Calculated properties

formula; space group; case; functional; remark; result
trigonal SnPb₂STe₂; P3m1; Te-site Cl (next to 6 Pb), 1/8 substitution; r2SCAN; -; "lattice constant a 4.468 Å; mean distance from the doped site to its 6 nearest neighbours 3.256 Å"
orthorhombic distrontium stannate; Cmce; Sn-site Si, 1/4 substitution; HSE06; -; "lattice constant a 5.610 Å; lattice constant b 12.48 Å; lattice constant c 5.627 Å; mean distance from the doped site to its 6 nearest neighbours 1.840 Å; change in volume per atom -5.013 %"
tetragonal Cr₅Nb₃N₄; P4mm; Cr-site Ti (site 2 of 5), 1/20 substitution; r2SCAN; doubtful; "lattice constant a 3.019 Å; lattice constant c 14.67 Å; mean distance from the doped site to its nearest neighbour 2.147 Å; change in volume per atom 0.517 %"
tetragonal InTi₂; I4/mmm; -; r2SCAN; -; "lattice constant a 3.330 Å; lattice constant c 9.933 Å"